Computed values

* PbGeS2 (P21/c): r2SCAN+rVV10 mass per unit volume 6.02 g/cc, energy above the convex hull of competing phases 51 meV atom⁻¹, cohesive energy 3.79 eV per atom
* AgZn15Sn16Sb32 (P-4): DFT (PBEsol) mass per unit volume 5.75 g/cc, energy above the convex hull of competing phases 14 meV atom⁻¹, DOS at the Fermi level 0.13 per eV per atom
* Ba2Rh2Sn (C2/c): DFT (r2SCAN) mass per unit volume 7.46 g/cc, energy above the convex hull of competing phases -4 meV atom⁻¹, cohesive energy 4.14 eV per atom, DOS at the Fermi level 0.59 per eV per atom
* SrRhBi2 (P4/nmm): r2SCAN+rVV10 mass per unit volume 9.15 g/cc, cohesive energy 3.80 eV per atom, DOS at the Fermi level 0.458 per eV per atom
* ordered Ge0.5Si0.5S2 (I-4): r2SCAN+rVV10 mass per unit volume 2.81 g/cc, energy above the convex hull of competing phases -1 meV atom⁻¹, cohesive energy 4.11 eV per atom
* scheelite-type KTcO4 (I41/a): r2SCAN+rVV10 mass per unit volume 3.43 g/cc, energy above the convex hull of competing phases -155 meV atom⁻¹, cohesive energy 5.01 eV per atom
* Gd12Nb3VO28 (C2/m): DFT (r2SCAN) mass per unit volume 7.47 g/cc, energy above the convex hull of competing phases 24 meV atom⁻¹, cohesive energy 6.95 eV per atom
* Ta4CN (C2/m): DFT (r2SCAN) mass per unit volume 15.29 g/cc, energy above the convex hull of competing phases 47 meV atom⁻¹, cohesive energy 8.20 eV per atom, DOS at the Fermi level 0.38 per eV per atom
* Ba2SnSb3 (Pm): r2SCAN+rVV10 mass per unit volume 5.97 g/cc, energy above the convex hull of competing phases 68 meV atom⁻¹, cohesive energy 3.53 eV per atom, DOS at the Fermi level 0.40 per eV per atom
* Cd2ZnSe2S (Imm2): DFT (r2SCAN) mass per unit volume 5.23 g/cc, energy above the convex hull of competing phases 38 meV atom⁻¹, cohesive energy 2.73 eV per atom
* ZrMo2 Laves phase: DFT (r2SCAN) mass per unit volume 8.60 g/cc, energy above the convex hull of competing phases -106 meV atom⁻¹, cohesive energy 5.77 eV per atom, DOS at the Fermi level 0.50 per eV per atom [experiment: density = 8605 kg/m³, or 8.605 g/cm³ (C15 Laves, polycrystal, theoretical density from lattice constant, XRD)]
* Tm3Mg2Pd3 (P63/mcm): DFT (r2SCAN) mass per unit volume 8.78 g/cc, energy above the convex hull of competing phases 7 meV atom⁻¹, DOS at the Fermi level 0.68 per eV per atom
* Li2HgSiSe4 (I-42m): r2SCAN+rVV10 mass per unit volume 4.92 g/cc, energy above the convex hull of competing phases -10 meV atom⁻¹, cohesive energy 3.28 eV per atom
* Ba2CdAs2 (Cmc21): DFT (r2SCAN) mass per unit volume 5.42 g/cc, energy above the convex hull of competing phases -70 meV atom⁻¹, cohesive energy 3.34 eV per atom
* Nb5Al2C3 (R-3m): DFT (r2SCAN) mass per unit volume 6.63 g/cc, energy above the convex hull of competing phases 1 meV atom⁻¹, cohesive energy 6.84 eV per atom, DOS at the Fermi level 0.29 per eV per atom
* HfRh (Pm-3m): DFT (PBEsol) mass per unit volume 13.84 g/cc, energy above the convex hull of competing phases 47 meV atom⁻¹, DOS at the Fermi level 0.91 per eV per atom
* La4Bi2Te (I4/mmm): DFT (r2SCAN) mass per unit volume 7.43 g/cc, energy above the convex hull of competing phases 16 meV atom⁻¹, cohesive energy 4.51 eV per atom, DOS at the Fermi level 0.65 per eV per atom
* K2Ti2O5 (C2/m): DFT (r2SCAN) mass per unit volume 3.01 g/cc, energy above the convex hull of competing phases 0 meV atom⁻¹, cohesive energy 5.72 eV per atom
* K2HgO2 (I4/mmm): DFT (r2SCAN) mass per unit volume 4.87 g/cc, energy above the convex hull of competing phases -224 meV atom⁻¹, cohesive energy 2.77 eV per atom
* Mg4Zr3 (I4/mmm): r2SCAN+rVV10 mass per unit volume 3.93 g/cc, energy above the convex hull of competing phases 12 meV atom⁻¹, cohesive energy 3.60 eV per atom, DOS at the Fermi level 0.60 per eV per atom
* Cu23VO24 (P-1): r2SCAN+U mass per unit volume 6.33 g/cc
* ZnTi4N3 (P63/mmc): DFT (r2SCAN) mass per unit volume 5.53 g/cc, energy above the convex hull of competing phases 26 meV atom⁻¹, cohesive energy 5.86 eV per atom, DOS at the Fermi level 0.53 per eV per atom
* B2 ScAl: DFT (r2SCAN) mass per unit volume 3.12 g/cc, energy above the convex hull of competing phases 6 meV atom⁻¹, cohesive energy 4.28 eV per atom, DOS at the Fermi level 0.36 per eV per atom
* Ba2Ag2HfSe5 (C2/m): r2SCAN+rVV10 mass per unit volume 6.70 g/cc, energy above the convex hull of competing phases 31 meV atom⁻¹, cohesive energy 4.56 eV per atom
* Ho3GaTe2 (Immm): r2SCAN+rVV10 mass per unit volume 8.32 g/cc, energy above the convex hull of competing phases 20 meV atom⁻¹, DOS at the Fermi level 0.25 per eV per atom
* Ca8La8Co7Nb8VO48 (P1): r2SCAN+U mass per unit volume 5.69 g/cc, energy above the convex hull of competing phases 15 meV atom⁻¹
* Sc5Ti3N8 (R-3m): DFT (PBEsol) mass per unit volume 4.83 g/cc, energy above the convex hull of competing phases 3 meV atom⁻¹, DOS at the Fermi level 0.26 per eV per atom
* Li7VAs4 (P42/nmc): DFT (r2SCAN) mass per unit volume 3.10 g/cc, energy above the convex hull of competing phases -20 meV atom⁻¹, cohesive energy 3.04 eV per atom
* In5As3Se3 (Pmm2): DFT (r2SCAN) mass per unit volume 5.27 g/cc, energy above the convex hull of competing phases 10 meV atom⁻¹, cohesive energy 3.08 eV per atom
* YPtGa3 (I4mm): DFT (r2SCAN) mass per unit volume 8.74 g/cc, energy above the convex hull of competing phases 13 meV atom⁻¹, cohesive energy 4.49 eV per atom, DOS at the Fermi level 0.38 per eV per atom
* CaRuO4 (P-1): DFT (r2SCAN) mass per unit volume 4.45 g/cc, energy above the convex hull of competing phases 14 meV atom⁻¹, cohesive energy 5.10 eV per atom
* Ba3NF3 (P21/m): DFT (r2SCAN) mass per unit volume 5.02 g/cc, energy above the convex hull of competing phases 41 meV atom⁻¹, cohesive energy 4.79 eV per atom